Computed values

WC gives Cu_Ge in monoclinic In2Ge2O7 (1 out of 6) a M_tot per cell of 1 μB and a largest single-site spin moment (m_max) of 0.316 μB.
DFT (PBEsol) predicts that Ru substituting for Ag (site 1 of 2) in 4H-Ag (P63/mmc) (1 in 36) (remark: doubtful) has a M_tot per cell of 0.677 μB and a largest single-site spin moment (m_max) of 0.538 μB.
revTPSS gives Ba_Hf in hafnon (HfSiO4) (1 out of 8) a M_tot per cell of 2 μB and a largest single-site spin moment (m_max) of 0.184 μB.
HLE17 predicts that neutral Se_Nb in Na3NbS2Se2 (No. 42) (32-atom supercell) has a M_tot per cell of 1 μB and a largest single-site spin moment (m_max) of 0.288 μB.
r2SCAN meta-GGA gives a neutral At vacancy in GeBrAt (P3m1) (27-atom cell) (remark: doubtful: the moment doesn't fit the electron count, so bands are partly filled on this k-mesh) a M_tot per cell of 0.750 μB and a largest single-site spin moment (m_max) of 0.090 μB.
vdW-DF2 predicts that a neutral Au vacancy (site 2 of 2) in ScAuO3 (Cmmm) (30-atom cell) (remark: doubtful: the run may have ended in a false, metastable or unconverged electronic or spin state) has a M_tot per cell of 0.000 μB and a largest single-site spin moment (m_max) of 0.000 μB.
r2SCAN+rVV10 predicts that Hf_V in palmierite-type Sr3V2O8 (1 out of 4) has a M_tot per cell of 1 μB and a largest single-site spin moment (m_max) of 0.248 μB.
r2SCAN meta-GGA predicts that Cu_Zn (site 2 of 2) in HZn2BO4 (No. 4) (1 out of 8) has a M_tot per cell of 1 μB and a largest single-site spin moment (m_max) of 0.698 μB.